DFT results

PET-OMAD-S+D3(BJ) (machine-learned potential) predicts that ZrPt2S2Se4 (Cm) has a bulk modulus of 54 GPa.

SevenNet-l3i5+D3(BJ) (machine-learned potential) gives Ca4 Nb2 O9 (P63/m, #176) a bulk modulus of 103 GPa.

DFT-PBEsol gives Ir1 Mo2 Zn1 (P4/mmm, #123) a bulk modulus of 259 GPa.

PET-MAD-S 1.6 (machine-learned potential) predicts that P1 Sb3 Si1 Sn1 Zn2 (P1, #1) has a bulk modulus of 54 GPa.

DFT-r2SCAN gives Al2 Bi1 O6 Sc1 (R3, #146) a bulk modulus of 174 GPa.

DFT-PBEsol predicts that Ga2 Hf1 Zn1 (P4/mmm, #123) has a bulk modulus of 116 GPa.

DFT-PBEsol predicts that Hg3 S2 Se2 Zn1 (C2, #5) has a bulk modulus of 59 GPa.

SevenNet-l3i5 (machine-learned potential) predicts that O2 Pt1 Y2 (I4/mmm, #139) has a bulk modulus of 74 GPa.